Calculated properties

At the r²SCAN level, triclinic LaMo6Se4S4 in P1 shows an E_ads(H) from r2SCAN of 0.03 eV, an E_ads(Cl) from r2SCAN of -1.69 eV and a r²SCAN adsorption energy difference ΔE_H* − ΔE_Cl* of 1.71 eV.
According to r²SCAN, triclinic Pd13Te2 in P-1 (face: (1 1 3)) has a minimum surface energy among terminations of the (113) plane of 0.93 J/m2 and an electron work function ϕ of the (113) facet in its energetically favoured termination of 4.80 eV.